Simulation summary

| Formula | Symmetry | System | Method | Remark | top zone-centre optical mode [cm-1] |
|---|---|---|---|---|---|
| dizirconium carbide (Zr2C) | P-3m1 | - | hybrid DFT (HSE06) | without LO-TO splitting | 567 |
| InGa3PSb3 | P3m1 | - | rVV10+SOC | without LO-TO splitting | 312 |
| K3AuI2 | I4/mmm | - | DFT (PBEsol) | without LO-TO splitting | 119 |
| CdBeSeTe | P3m1 | - | DFT (r2SCAN) | without LO-TO splitting | 533 |
| WC-type zirconium monotelluride | - | uniaxial [11-20] strain of +0.75% | WC | without LO-TO splitting | 203 |
| Zn2Hg2SeTe3 | P3m1 | -0.8% equibiaxial strain in (10-10) | Stillinger-Weber (force field) | without LO-TO splitting | 275 |
| AuCu2AsTe4 | I-42m | in the AgCu2AsTe4 lattice | PET-OMat-S (machine-learned potential) | without LO-TO splitting | 175 |
| Nb3MoSi2Ge2 | Pmm2 | - | PET-OMAD-S (machine-learned potential) | doubtful: it relaxed to a cell whose proportions differ from the given one's by over 8%; without LO-TO splitting | 409 |
| AgZnAlTe3 | Cm | - | DFT (r2SCAN) | without LO-TO splitting | 329 |
| Hf4Cr | I4/m | - | hybrid DFT (HSE06) | without LO-TO splitting | 244 |
| LiTlS | P3m1 | strained +3.38% in shear between [0001] and [1-100] | DFT (PBEsol) | without LO-TO splitting | 375 |
| Mg4Sn3GeSb8 | P1 | - | DFT (PBEsol) | without LO-TO splitting | 258 |